Calculated properties

When rhombohedral Sc2MgO (11-20) (space group R3m) (4.8 Å thick) is calculated with DFT (LDA), the work function is 3.25 eV. We ran DFT-r2SCAN on monoclinic RuSc2GeSi (010) (space group C2/m) (6.1 Å thick) and found that its work function is 4.02 eV.